Calculated properties

AgPtSb (F-43m), on the lattice of CuPtSb by GGA-PBEsol (remark: doubtful: differences from other cells or methods may come from unequal k-meshes, smearings or other settings) => room-temperature resistivity 51.2 uOhm cm
La2RuCuZn4 (Amm2) by GGA-PBEsol => room-temperature resistivity 65.5 uOhm cm
TiSc₂B₆ (P6/mmm, No. 191) by r²SCAN => room-temperature resistivity 11.1 uOhm cm
Pt₃Nb (P4/mmm, No. 123), same cell size and shape as MoPt₃ by GGA-PBEsol => room-temperature resistivity 8.9 uOhm cm
MgSc2Zr (P4/mmm) by GGA-PBEsol => room-temperature resistivity 55.4 uOhm cm
GaCuPdBa (R3m, No. 160) by GGA-PBEsol => room-temperature resistivity 30.0 uOhm cm
AlMg₃Ba₂ (R3̄m, No. 166) by GGA-PBEsol => room-temperature resistivity 59.3 uOhm cm
ZnHfMg (I4mm, No. 107) by r²SCAN => room-temperature resistivity 21.8 uOhm cm
AlGaZn₂Ca (I4̄m2, No. 119) by r²SCAN => room-temperature resistivity 10.5 uOhm cm
AlMo₂TaB₈ (P6/mmm, No. 191) by r²SCAN => room-temperature resistivity 29.3 uOhm cm
ordered Mo₀.₆₂₅W₀.₃₇₅ (Cmmm, No. 65) by r²SCAN => room-temperature resistivity 6.3 uOhm cm
ZnLiHf (P6̄m2, No. 187) by r²SCAN => room-temperature resistivity 58.0 uOhm cm
ordered Ba₀.₅Sr₀.₅CuGa (P3̄m1, No. 164) by r²SCAN => room-temperature resistivity 39.4 uOhm cm
Ir₂TaTi (Pm, No. 6) by GGA-PBEsol => room-temperature resistivity 33.2 uOhm cm
C15 Ir₂Lu by GGA-PBEsol => room-temperature resistivity 74.3 uOhm cm
Al₃RhMg₂ (P6₃/mmc, No. 194) by r²SCAN => room-temperature resistivity 19.2 uOhm cm
MoZr₂HfN₄ (P6̄m2, No. 187) by GGA-PBEsol => room-temperature resistivity 128.6 uOhm cm
Al₃Ta₄ (P6/mmm, No. 191) by GGA-PBEsol => room-temperature resistivity 58.0 uOhm cm
CdZnPtRh (Pmmm, No. 47), same cell size and shape as RhPtZnIn by GGA-PBEsol => room-temperature resistivity 8.3 uOhm cm
V₂NP (P6₃/mmc, No. 194) by GGA-PBEsol => room-temperature resistivity 39.7 uOhm cm
MoZrGe₂Sb₂ (P4mm, No. 99) by GGA-PBEsol => room-temperature resistivity 63.2 uOhm cm
Nb₄Ta₂C₃ (P3m1, No. 156) by GGA-PBEsol => room-temperature resistivity 28.0 uOhm cm
La₄CSeS₂ (P2/m, No. 10), same cell size and shape as Y₄CSeS₂ by r²SCAN => room-temperature resistivity 33.0 uOhm cm
AlCuAg₂ (P4mm, No. 99) by GGA-PBEsol => room-temperature resistivity 5.7 uOhm cm
NiPtLaSi (R3m, No. 160) by r²SCAN => room-temperature resistivity 16.5 uOhm cm
Ba3Y (P-6m2) by r²SCAN (remark: doubtful) => room-temperature resistivity 267.3 uOhm cm
GaZn₂CaSi (I4̄m2, No. 119), same cell size and shape as CaZn₂AlSi by r²SCAN => room-temperature resistivity 12.9 uOhm cm
GaPtSi (F4̄3m, No. 216) by r²SCAN (remark: doubtful: two programs disagree under PBEsol) => room-temperature resistivity 16.1 uOhm cm
IrRuSi2 (Pmn21) by r²SCAN => room-temperature resistivity 46.0 uOhm cm
VMoN (P3m1, No. 156), same cell size and shape as TiVN by GGA-PBEsol => room-temperature resistivity 21.1 uOhm cm
AgMgSr₄ (P4/mmm, No. 123), same cell size and shape as Ca₄MgAg by r²SCAN => room-temperature resistivity 29.7 uOhm cm
ordered W₀.₇₅Mo₀.₂₅C (Amm2, No. 38) by GGA-PBEsol => room-temperature resistivity 10.4 uOhm cm